DFT results

Formula	Method	Remark	Intrinsic activation energy of the surface step, from the adsorbed reactant [eV]
the reaction MoCp2* → Mo(Cp)* + (Cp)* on Mo(111)	r2SCAN+rVV10//rev-vdW-DF2	the same calculation in rev-vdW-DF2 missed its lab check	0.53
SiH<sub>2</sub>F(ads) → SiH<sub>2</sub>(ads) + F(ads) on the Ir(211) surface	optB88-vdW//rev-vdW-DF2	the same calculation in rev-vdW-DF2 missed its lab check; a pose with a barely broken bond is lower	0.89